Crystal; Symmetry; Theory; Electron DOS mass [m_e]; DOS effective mass md* for holes [m_e]; Smallest splitting between the lowest and next conduction bands near the conduction band minimum [eV]; m*e along the lightest axis [m_e]; Heaviest principal electron mass [m_e]; Energy separation between the CBM and the opposite-spin conduction band edge [eV]
dolomite-type SrSnB2O6; R-3; r2SCAN meta-GGA; 0.68; 9.07; 2.63; 0.55; 1.12; 0.00